DFT results

r2SCAN gives rhombohedral intermetallic TaNb$_6$Ni$_6$ (R$\bar{3}$m, no. 166) a m(Ni) of 0.21 μB.

r2SCAN predicts that orthorhombic molybdenum manganese boride Mo$_2$MnB$_2$ (Immm, no. 71) has a m(Mo) of -0.04 μB and a m(Mn) of 2.21 μB.

r2SCAN predicts that tetragonal intermetallic Y$_5$Cu$_2$In (I4/mcm, no. 140) has a m(Cu) of 0.04 μB and a m(In) of 0.05 μB.

r2SCAN+U gives Fr2CuCr4O14·2H2O (P-1) a m(Cu) of 0.75 μB.

r2SCAN gives monoclinic intermetallic Hf$_3$TiV$_8$ (Cm, no. 8) a m(Ti) of 0.58 μB.

r2SCAN+U gives SrMg30MnO32 (P4/mmm) a m(Mn) of 4.20 μB.

r2SCAN+U predicts that monoclinic FeRb$_2$Cl$_2$F$_2$ (C2/m, no. 12) has a m(Fe) of 3.33 μB, a m(Cl) of 0.04 μB and a m(F) of 0.05 μB.

r2SCAN predicts that Ba8MgGa2 (Imm2) has a m(Mg) of 0.09 μB and a m(Ga) of -0.14 μB.

r2SCAN predicts that cubic intermetallic Sr$_{12}$Ga$_6$Al (Im$\bar{3}$, no. 204) has a m(Sr) of 0.05 μB and a m(Ga) of 0.05 μB.

r2SCAN+rVV10 gives monoclinic copper molybdenum chloride Cu$_3$MoCl$_9$ (Cc, no. 9) a m(Mo) of 1.01 μB.

r2SCAN+U predicts that rhombohedral NiTlP$_3$O$_9$ (R3, no. 146) has a m(Ni) of 1.75 μB.

r2SCAN predicts that orthorhombic RbNpO$_5$C (Pmn2$_1$, no. 31) has a m(Np) of 1.56 μB.